DFT results

tetradymite-type Bi₂Te₂Se (R3̄m) / r²SCAN+D4 / calculated widest gap near the Fermi level: 0.623 eV / calculated gap between filled and empty levels: 0.623 eV [expt.: band gap = 0.3 eV (n-type)]